| Compound | Space group | Case | Method | Result |
|---|---|---|---|---|
| CsPbTlCl6 | P312 | (11-20) surface, 7.2 Å film | DFT (r2SCAN) | average nearest-neighbor distance ⟨dNN⟩ 2.639 angstrom; extent of the slab's atomic coordinates along the surface normal 6.426 angstrom; minimum nearest-neighbour distance 2.417 angstrom |
| SrPt2GaGe | P4/nmm | (100)-oriented surface, 4.3-Å-thick slab | DFT (r2SCAN) | average nearest-neighbor distance ⟨dNN⟩ 2.578 angstrom; extent of the slab's atomic coordinates along the surface normal 2.955 angstrom; minimum nearest-neighbour distance 2.455 angstrom |
| CaNbBi2O8 | Cmmm | (010)-oriented surface, 10.7-Å-thick slab | DFT (r2SCAN) | average nearest-neighbor distance ⟨dNN⟩ 2.047 angstrom; extent of the slab's atomic coordinates along the surface normal 9.875 angstrom; minimum nearest-neighbour distance 1.835 angstrom |
| ZnTa2O6 | P42/mnm | (001) surface, 18.3 Å film | hybrid DFT (HSE06) | average nearest-neighbor distance ⟨dNN⟩ 1.925 angstrom; extent of the slab's atomic coordinates along the surface normal 17.89 angstrom; minimum nearest-neighbour distance 1.853 angstrom |
| Co2Pt3Ni | P-3m1 | (0001)-oriented surface, 12.9-Å-thick slab | DFT (r2SCAN) | average nearest-neighbor distance ⟨dNN⟩ 2.569 angstrom; extent of the slab's atomic coordinates along the surface normal 10.72 angstrom; minimum nearest-neighbour distance 2.522 angstrom |
| In3Te | Pnma | (001)-oriented surface, 9.7-Å-thick slab | DFT (PBEsol) | average nearest-neighbor distance ⟨dNN⟩ 3.038 angstrom; extent of the slab's atomic coordinates along the surface normal 8.285 angstrom; minimum nearest-neighbour distance 2.942 angstrom |
| BaSn2O3 | Imma | (001)-oriented surface, 15.4-Å-thick slab | DFT (r2SCAN) | average nearest-neighbor distance ⟨dNN⟩ 2.171 angstrom; extent of the slab's atomic coordinates along the surface normal 13.63 angstrom; minimum nearest-neighbour distance 2.014 angstrom |
| BaSr2Zn | P4/mmm | (110) surface, 5.6 Å film | DFT (r2SCAN) | average nearest-neighbor distance ⟨dNN⟩ 3.471 angstrom; extent of the slab's atomic coordinates along the surface normal 3.282 angstrom; minimum nearest-neighbour distance 3.181 angstrom |
| Fr2Ni3Te4 | Fmmm | (110)-oriented surface, 8.6-Å-thick slab | DFT (r2SCAN) | average nearest-neighbor distance ⟨dNN⟩ 2.752 angstrom; extent of the slab's atomic coordinates along the surface normal 7.898 angstrom; minimum nearest-neighbour distance 2.311 angstrom |
| TiHfTaSe6 | Cm | free-standing 2D crystal, thickness of 2 layers | r2SCAN+D3(BJ) | average nearest-neighbor distance ⟨dNN⟩ 2.581 angstrom; thickness excluding van der Waals radii 9.375 angstrom; average interlayer spacing 6.183 angstrom |
| CoNi2Te2 | Ibam | (110)-oriented surface, 10.3-Å-thick slab | DFT (r2SCAN) | average nearest-neighbor distance ⟨dNN⟩ 2.500 angstrom; extent of the slab's atomic coordinates along the surface normal 9.448 angstrom; minimum nearest-neighbour distance 2.462 angstrom |
| Ru2Co5 | - | (0001) film, about 14 Å thick ({111} on the underlying cubic axes), with Fe for the outermost Ru | DFT (PBEsol) | average nearest-neighbor distance ⟨dNN⟩ 2.448 angstrom; thickness excluding van der Waals radii 11.76 angstrom; distance from a substituent to the closest unsubstituted atom of the slab 2.474 angstrom |
| FeCo2Ga | Fm-3m | (110) surface, 4.0 Å film | DFT (PBEsol) | average nearest-neighbor distance ⟨dNN⟩ 2.347 angstrom; extent of the slab's atomic coordinates along the surface normal 2.431 angstrom; minimum nearest-neighbour distance 2.307 angstrom |
| WMo2S5Te | Cm | free-standing 2D crystal, thickness of 3 layers | r2SCAN+D3(BJ) | average nearest-neighbor distance ⟨dNN⟩ 2.432 angstrom; thickness excluding van der Waals radii 16.57 angstrom; average interlayer spacing 6.514 angstrom |
| Cd2STe | Pmn21 | (100) surface, 6.5 Å film | hybrid DFT (HSE06) | average nearest-neighbor distance ⟨dNN⟩ 2.570 angstrom; extent of the slab's atomic coordinates along the surface normal 5.032 angstrom; minimum nearest-neighbour distance 2.472 angstrom |
| Ti3Mo5 | C2/m | (010)-oriented surface, 4.5-Å-thick slab | DFT (r2SCAN) | average nearest-neighbor distance ⟨dNN⟩ 2.583 angstrom; extent of the slab's atomic coordinates along the surface normal 2.284 angstrom; minimum nearest-neighbour distance 2.519 angstrom |